Y-Sc-Au compound Y2ScAu2 (P4/mbm), (100) face, 11.9 Å thick film by r2SCAN+SOC (remark: doubtful: it includes the strain energy of another functional's geometry) → E_surf 1.41 J m⁻²
CoPSe (P213), (001) face, 11.0 Å thick film by r2SCAN+rVV10 → E_surf 1.41 J m⁻²
Co-Cu-Al compound Co2CuAl3 (P4/mmm), (101) face, 10.8 Å thick film by HSE12s (remark: doubtful: it includes the strain energy of another functional's geometry) → E_surf 2.34 J m⁻²
silver zinc gallium oxide (AgZn2GaO4) (I-42m), (100) face, 9.6 Å thick film by r2SCAN → E_surf 1.31 J m⁻²